TiGeSi2O8 (Immm), P atom occupying an O lattice site (P_O) (next to 2 Si and 1 Ti), 1 in 24
functional: LAK
total spin moment m_s of the cell: 1 μ_B
largest local magnetic moment (spin contribution): 0.398 μ_B

cubic perovskite SrTiO3, In atom occupying a Ti lattice site (In_Ti), 25% In
functional: PBE
remark: doubtful
total spin moment m_s of the cell: 0.009 μ_B
largest local magnetic moment (spin contribution): 0.001 μ_B

LiBGeO4 (I-4), neutral B vacancy defect (Vac_B), 35-atom cell
functional: mBJ
total spin moment m_s of the cell: 3 μ_B
largest local magnetic moment (spin contribution): 0.664 μ_B

SnSiO4 (Cmmm), neutral Sn vacancy defect (Vac_Sn), under +1.5% of biaxial strain in the (001) plane ({001} on the underlying tetragonal axes), 24-atom cell
functional: r²SCAN
remark: doubtful: the moment doesn't fit the electron count, so bands are partly filled on this k-mesh
total spin moment m_s of the cell: 1.888 μ_B
largest local magnetic moment (spin contribution): 0.246 μ_B

Zr3SiO8 (P-43m), neutral Zr vacancy defect (Vac_Zr), 48-atom cell
functional: r²SCAN
total spin moment m_s of the cell: 4.001 μ_B
largest local magnetic moment (spin contribution): 0.657 μ_B

tetragonal HfO2, Y atom occupying a Hf lattice site (Y_Hf), under +0.75% of biaxial strain in the (001) plane, 1 in 8
functional: r2SCAN+rVV10
total spin moment m_s of the cell: 1 μ_B
largest local magnetic moment (spin contribution): 0.078 μ_B

Al2PAs (R3m), neutral Al on the P site (Al_P) (site 2 of 2), 32-atom cell
functional: HSE06
remark: doubtful
total spin moment m_s of the cell: 2 μ_B

delafossite AgInO2 (R-3m), neutral In vacancy, 28-atom cell
functional: PBE
remark: doubtful
total spin moment m_s of the cell: 0.348 μ_B
largest local magnetic moment (spin contribution): 0.031 μ_B

Zn3Al2S6 (R3), As atom occupying a S lattice site (As_S) (site 3 of 4), 1 in 18
functional: PBEsol
total spin moment m_s of the cell: 1 μ_B
largest local magnetic moment (spin contribution): 0.331 μ_B

Pt7Au (Fm-3m), Ni atom occupying a Pt lattice site (Ni_Pt) (next to 12 Pt), 1 in 28
functional: r²SCAN
remark: doubtful
total spin moment m_s of the cell: 3.338 μ_B

InAl4N5 (R-3m), neutral Al vacancy defect (Vac_Al) (site 2 of 2), 40-atom cell
functional: PBEsol
remark: doubtful
total spin moment m_s of the cell: 0.002 μ_B
largest local magnetic moment (spin contribution): 0.000 μ_B

TiSiC2 (P3m1), Ta substituting for Ti (site 2 of 3), 1 in 9
functional: PBEsol
remark: doubtful: the moment doesn't fit the electron count, so bands are partly filled on this k-mesh
total spin moment m_s of the cell: 0.747 μ_B
largest local magnetic moment (spin contribution): 0.163 μ_B

Na14Mn2O9 (P-3), P atom occupying an O lattice site (P_O) (site 3 of 3), 1 in 9
functional: r²SCAN
total spin moment m_s of the cell: 9 μ_B
largest local magnetic moment (spin contribution): 4.011 μ_B

BaZrO3 (I4/mcm), La atom occupying a Zr lattice site (La_Zr), 1 in 6
functional: PBE
total spin moment m_s of the cell: 1 μ_B
largest local magnetic moment (spin contribution): 0.183 μ_B

LiBaF3 (Pm-3m), Co substituting for Li, 1 in 8
functional: MS2
total spin moment m_s of the cell: 2 μ_B
largest local magnetic moment (spin contribution): 1.913 μ_B

MnS (I-4m2), Zn atom occupying a Mn lattice site (Zn_Mn), 1 in 16
functional: PBE
total spin moment m_s of the cell: 5 μ_B
largest local magnetic moment (spin contribution): 3.868 μ_B

CdZnO2 (P3m1), Sn atom occupying a Cd lattice site (Sn_Cd) (site 2 of 3), 11.1% Sn
functional: PBEsol
remark: doubtful
total spin moment m_s of the cell: 0.160 μ_B
largest local magnetic moment (spin contribution): 0.030 μ_B

CrO3 (Ama2), N atom occupying an O lattice site (N_O) (site 2 of 3), 16.7% N
functional: LDA+U
total spin moment m_s of the cell: 1 μ_B
largest local magnetic moment (spin contribution): 0.810 μ_B

YNi5 (P6/mmm), Hf atom occupying an Y lattice site (Hf_Y), 1 in 6
functional: r²SCAN
remark: doubtful
total spin moment m_s of the cell: 10.24 μ_B

Cr2S3 (R-3), neutral Cr vacancy defect (Vac_Cr) (site 2 of 3), 30-atom cell
functional: r2SCAN+rVV10
remark: doubtful: the moment doesn't fit the electron count, so bands are partly filled on this k-mesh
total spin moment m_s of the cell: 1.178 μ_B
largest local magnetic moment (spin contribution): 2.451 μ_B

Hf3TiS8 (P2/m), neutral Hf vacancy defect (Vac_Hf) (site 3 of 3), 24-atom cell
functional: LDA
remark: doubtful: the moment doesn't fit the electron count, so bands are partly filled on this k-mesh
total spin moment m_s of the cell: 0.523 μ_B
largest local magnetic moment (spin contribution): 0.091 μ_B

Al7AsSb6 (R3m), neutral Al vacancy defect (Vac_Al) (site 3 of 7), 42-atom cell
functional: LDA
remark: doubtful
total spin moment m_s of the cell: 0.984 μ_B

Ag2InGaTe4 (I-4), Sn substituting for Ga, 1 in 5
functional: r²SCAN
remark: doubtful: the moment doesn't fit the electron count, so bands are partly filled on this k-mesh
total spin moment m_s of the cell: 0.750 μ_B
largest local magnetic moment (spin contribution): 0.093 μ_B

BaSrHfTiO6 (F-43m), neutral Hf vacancy defect (Vac_Hf), 40-atom cell
functional: PBE
remark: doubtful: the moment doesn't fit the electron count, so bands are partly filled on this k-mesh
total spin moment m_s of the cell: 3.333 μ_B
largest local magnetic moment (spin contribution): 0.312 μ_B

Mg3H4Se5 (P-3m1), neutral H vacancy defect (Vac_H) (site 2 of 2), 36-atom cell
functional: PBE+D3(BJ)
remark: doubtful: the moment doesn't fit the electron count, so bands are partly filled on this k-mesh
total spin moment m_s of the cell: 0.731 μ_B
largest local magnetic moment (spin contribution): 0.135 μ_B

YScSiO5 (C2), Cl atom occupying an O lattice site (Cl_O) (site 3 of 10), 1 in 20
functional: LDA
total spin moment m_s of the cell: 1 μ_B
largest local magnetic moment (spin contribution): 0.347 μ_B

LiGe2N3 (Cmc2_1), Sb atom occupying a Ge lattice site (Sb_Ge), 1 in 12
functional: PBEsol
total spin moment m_s of the cell: 0.926 μ_B
largest local magnetic moment (spin contribution): 0.165 μ_B

SnSi5C6 (P3m1), P atom occupying a C lattice site (P_C) (site 6 of 6), 1 in 24
functional: r2SCAN+D3(BJ)
remark: doubtful
total spin moment m_s of the cell: 0.243 μ_B
largest local magnetic moment (spin contribution): 0.014 μ_B

CdPtF6 (R-3), neutral Cd vacancy defect (Vac_Cd), 32-atom cell
functional: r²SCAN
total spin moment m_s of the cell: 2 μ_B
largest local magnetic moment (spin contribution): 0.242 μ_B

GeCr2SiSe6, neutral Ge-on-Cr antisite in a sheet, 30-atom cell
functional: r2SCAN+rVV10
remark: doubtful: the moment doesn't fit the electron count, so bands are partly filled on this k-mesh
total spin moment m_s of the cell: 14.5 μ_B
largest local magnetic moment (spin contribution): 2.967 μ_B

GeSi11 (Cm), neutral Si vacancy defect (Vac_Si) (site 9 of 11), 36-atom cell
functional: PBEsol
remark: doubtful: the moment doesn't fit the electron count, so bands are partly filled on this k-mesh
total spin moment m_s of the cell: 0.500 μ_B
largest local magnetic moment (spin contribution): 0.080 μ_B

cinnabar (HgS) (P3221), Tl substituting for Hg, 1 in 12
functional: PBE+D3(BJ)
remark: doubtful
total spin moment m_s of the cell: 0.076 μ_B
largest local magnetic moment (spin contribution): 0.012 μ_B